First-principles data

* Nb3Ru5Ni4 intermetallic in Pmmm, -3% equibiaxial strain in (100): PBEsol electronic DOS in a window of about ±0.4 eV centered on the Fermi energy 0.829 states/eV per atom, total energy per atom referenced to zero strain 31.80 meV atom⁻¹, direction-averaged in-plane stress σip (positive for tension) -13.47 GPa
* La6TiNbBi10 intermetallic in P-31m, -1% equibiaxial strain in (0001): r2SCAN electronic DOS in a window of about ±0.4 eV centered on the Fermi energy 0.492 states/eV per atom